Calculated properties

crystal, case, method, remark, isotropic ²⁹Si hyperfine coupling a [MHz], axial ²⁹Si hyperfine coupling b (A∥ = a + 2b) [MHz]
4H-silicon carbide, "Al dopant on a Si site adjacent to Si on the C site (Al_Si–Si_C), 4H polytype, charge 0, spin 1/2, on the quasi-cubic site of C and the quasi-cubic site of Si, about C3v symmetry, nucleus: Si with 4 C at 1.87 to 1.92 Å, 4.73 Å from the atom with the most spin, mean of 3 alike", PBEsol on HSE06 geometries, the isotropic part lacks core polarization, -10.8, -2.59
silicon (Si), "Pt on a lattice site adjacent to Te on a lattice site (Pt_Si–Te_Si), charge +1, spin 1/2, about Cs symmetry, nucleus: Si with 4 Si at 2.35 to 2.37 Å, 3.88 Å from the atom with the most spin, mean of 2 alike", DD-PBE0 on HSE06 geometries, the isotropic part lacks core polarization, -31.3, -4.83